Crystal	Case	Functional	Remark	Stable charge across the gap of amorphous InGaZn4O7 [e]
interstitial Ga near the interface of amorphous HfO2 on amorphous InGaZn4O7	5.0 Å into the amorphous HfO2 from interface 1, bonded to 6 O at charge +3	r²SCAN	one site in one model; shallow levels aren't counted	3